Simulation summary

tetragonal Eu4AsSe3 [I4/mmm, #139]; r²SCAN+rVV10; mean interband ε2 from 800 to 2500 nm: 3.1